According to PBEsol on HSE06 geometries, an O–N defect pair (ON–NB) in hexagonal BN (at the measured lattice, charge 0, spin 1/2, about Cs symmetry, nucleus: B with 3 N at 1.46 to 1.48 Å, 2.49 Å from the atom with the most spin, mean of 2 alike) has an isotropic hyperfine parameter a for ¹¹B of 12.0 MHz, a dipolar hyperfine coupling T of ¹¹B (A∥ = a_iso + 2T) of 3.26 MHz, a ¹¹B nuclear quadrupole coupling eQV_zz/h of 3.10 MHz and a net unpaired spin inside the atomic Voronoi polyhedron of 0.047 electrons.